Calculated properties

- InGaZnO4 (P2/m), Sn on Ga's site next to a vacancy of Zn, with its cations ordered, net spin 1 μB at charge 0 and 0 μB at charge -1: r²SCAN (remark: one charge is never the lowest (negative U); this method missed its lab check) acceptor ionization energy (0/−) 0.23 eV, (0/−) level's depth below the conduction band minimum 1.56 eV
- wurtzite gallium(III) nitride (P6₃mc), pair made of a N vacancy and Sn on the Ga site, ground-state structure at each charge state q: HSE (remark: not checked against measurements) (2+/+) level relative to the valence band maximum 2.54 eV, ∂(ε(+2/+1) − E_VBM)/∂P -12 meV/GPa, pressure coefficient of E_C − ε(+2/+1) 50 meV/GPa
- Ga substitutional at the Mo site of freestanding single-layer 2H-MoTe₂: r²SCAN+rVV10 (remark: such values missed their lab check) (+/0) level relative to the valence band maximum 0.01 eV, donor ionization energy (+/0) 1.16 eV, absolute (+1/0) transition level (vacuum level = 0) -5.06 eV, acceptor ionization energy (0/−) 0.69 eV, (0/−) level's depth below the conduction band minimum 0.49 eV, absolute (0/-1) transition level (vacuum level = 0) -4.39 eV
- α-quartz silicon dioxide, pair made of Sn on the Si site and N on the O site, ground-state structure at each charge state q: HSE (remark: its two charges lie on unlike sites or axes; not checked against measurements) acceptor ionization energy (0/−) 3.61 eV, ∂(ε(0/-1) − E_VBM)/∂P 12 meV/GPa, pressure coefficient of E_C − ε(0/-1) 93 meV/GPa
- Zn2SnO4 (P4122), interstitial Co: G0W0 from r²SCAN + r²SCAN relaxation energies (remark: a lower state may be missing; less sure for a partly filled d or f shell; a charge may not be stable; an unsure finite-size correction; the carriers may be the host's own; the host's gap may be too narrow; the guest may have taken a host atom's site; not converged with the cell's size; not checked against measurements) (4+/3+) level relative to the valence band maximum -0.03 eV
- Zn4SeS3 (P-43m), interstitial Al, an ordered alloy: r²SCAN with HSE06 band edges (remark: a lower state may be missing; the host's gap may be too narrow; the guest may have taken a host atom's site) (+/−) level relative to the valence band maximum 2.85 eV, (+/−) level's depth below the conduction band minimum 0.19 eV
- diamond cubic elemental silicon (Fd-3m), pair made of a C interstitial defect and a substitutional Sb atom, total magnetic moment 0 μB for q = +1 and 1 μB for q = 0: r²SCAN (remark: this method missed its lab check) (+/0) level relative to the valence band maximum 0.37 eV, donor ionization energy (+/0) 0.40 eV
- ordered AlSb₀.₇₅As₀.₂₅ (P-43m), Ta on the Al site, ordered phase of the alloy: DD-RSH-CAM (remark: spin-orbit coupling matters here, and is left out; less sure for a partly filled d or f shell) (+/0) level relative to the valence band maximum 0.44 eV, donor ionization energy (+/0) 1.03 eV
- monoclinic hafnium dioxide (P2₁/c), Fe interstitial defect, total magnetic moment 3 μB for q = +1 and 2 μB for q = 0: HISS (remark: this method missed its lab check) (+/0) level relative to the valence band maximum 5.60 eV, donor ionization energy (+/0) 0.98 eV
- ordered Hf₀.₅Zr₀.₅O₂ (Cmmm), Ca on the Hf site: r²SCAN with HSE06 band edges + a polaron self-interaction correction (remark: the host's gap may be too narrow) (−/2−) level relative to the valence band maximum 0.85 eV, (−/2−) level's depth below the conduction band minimum 4.45 eV
- an adatom of Hf on free-standing monolayer 1T-HfS2: dielectric-dependent range-separated hybrid r²SCAN (remark: such values missed their lab check) acceptor ionization energy (0/−) 2.36 eV, (0/−) level's depth below the conduction band minimum 0.69 eV, absolute (0/-1) transition level (vacuum level = 0) -5.13 eV, (−/2−) level relative to the valence band maximum 2.74 eV, (−/2−) level's depth below the conduction band minimum 0.31 eV, absolute (-1/-2) transition level (vacuum level = 0) -4.75 eV
- beta-gallia (C2/m), S on the O site, 3-coordinate O site, mean O–Ga bond length 1.91 Å, spin-only moments 0 μB (charge +4) and 1 μB (charge +3), charge +4 in a higher-lying local minimum: HSE (remark: it has rearranged away from the named sites; the same atoms are lower as another defect; one charge is never the lowest (negative U)) (4+/3+) level relative to the valence band maximum 1.81 eV, (4+/3+) level's depth below the conduction band minimum 2.40 eV
- an extra Rh atom in amorphous Hf2Si2O5N2, mean over cells' lowest sites: DD-PBE0 on r²SCAN geometries (remark: not checked against measurements; a learned potential made the glass) (2+/+) level relative to the valence band maximum 2.18 eV, (+/0) level relative to the valence band maximum 2.90 eV, acceptor ionization energy (0/−) 3.11 eV
- corundum (aluminium oxide), pair made of an O vacancy and F on the O site, net spin moment: 0 μB for charge +3, 1 μB for charge +2, metastable defect configuration for charge +3: HSE (remark: the pair isn't bound at some charges) (3+/2+) level relative to the valence band maximum 3.05 eV, (3+/2+) level's depth below the conduction band minimum 5.07 eV
- wurtzite AlN (P63mc), vanadium (V, which isn't a vacancy) on Al's site, net spin 2 μB at charge 0 and 3 μB at charge -1: DD-r²SCAN acceptor ionization energy (0/−) 5.09 eV, (0/−) level's depth below the conduction band minimum 1.56 eV
- cubic diamond (carbon), substitutional Ag atom, total magnetic moment 2 μB for q = +1 and 3 μB for q = 0: DD-r²SCAN (remark: the spin is unsure) (+/0) level relative to the valence band maximum 1.54 eV, donor ionization energy (+/0) 4.04 eV